First-principles data

| Crystal | Space group | Functional | Result |
|---|---|---|---|
| Ti2Cu3 | P4/nmm, No. 129 | PBEsol | calculated band gap 0.00 eV |
| Fe2Co3Al | Cmmm, No. 65 | r2SCAN | largest site-resolved magnetic moment 3.02 μB; J_s 1.70 T; absolute spin polarisation at the Fermi level 97 %; ferromagnetic stabilization energy relative to the lowest competing magnetic order 178 meV per magnetic atom |
| YIn3Se6 | R3, No. 146 | HSE06 | calculated E_g^dir 1.19 eV |
| Ruddlesden-Popper SrSm2Al2O7 | - | a photovoltaic cell's simulation (drift-diffusion, with HSE06's gap and AMSET on r2SCAN's bands) | optical-to-electrical conversion efficiency under 405 nm laser irradiation 0.00 % |